DFT results

## the aqueous cleavage of the Si-N bond of Si(NH2)2-NH in the ring Si(NH2)2NH(SiH2NH)3 (a cluster model of silicon nitride) by acid hydrolysis with H3O⁺, 3 further explicit waters, etchant at 1 mol/L, associative path
r2SCAN-D4/SMD//B3LYP-D4 results
remark: this method missed its lab check
Gibbs energy of the third reaction intermediate (adduct) minus the summed Gibbs energies of the individual reactants at 25 °C: -41.7 kJ mol⁻¹
ΔG_IM4 relative to the sum of the isolated reactants (adduct, T = 25 °C): -40.9 kJ mol⁻¹
Gibbs free energy change at 25 °C on going from the separated reactants to transition state 4 (breaking of the Si-N bond): -27.6 kJ mol⁻¹
G_rel of the product complex (25 °C, reference: infinitely separated reactants): -110.0 kJ mol⁻¹